Hf2Si, (101)-oriented slab, ~10 Å thick | DFT (LDA) | lattice parameter a 6.457 Å | lattice parameter b 8.234 Å | ⟨dNN⟩ 2.671 Å | vertical height h between the lowest and highest atoms 8.470 Å